Calculated properties

wurtzite GaN in P63mc, In on Ga's site next to Mn on Ga's site, charge +1, spin 3/2, about C1 symmetry, nucleus: Ga with 4 N at 1.93 to 1.97 Å, 3.21 Å from the atom with the most spin by HSE => nuclear quadrupole coupling constant (NQCC) of gallium-69 11.8 MHz, η 0.34, net spin within the atom's Voronoi cell 0.013 electrons, s-projected spin magnetization within the atom's PAW sphere 0.004 electrons, spin-up minus spin-down p occupation in the atom's PAW sphere 0.008 electrons, d-projected spin magnetization within the atom's PAW sphere 0.002 electrons
β-Ga₂O₃ in C2/m, No. 12, defect pair of a hafnium atom occupying a gallium lattice site and a vacancy on the gallium sublattice, charge -1, spin 1/2, on the Ga site with 4 O at a mean 1.84 Å and the Ga site with 4 O at a mean 1.84 Å, about Cs symmetry, nucleus: Ga with 4 O at 1.83 to 1.86 Å, 4.28 Å from the atom with the most spin by r2SCAN on HSE06 geometries (remark: this charge is never the stable one) => nuclear quadrupole coupling constant (NQCC) of gallium-69 15.0 MHz, net spin within the atom's Voronoi cell 0.000 electrons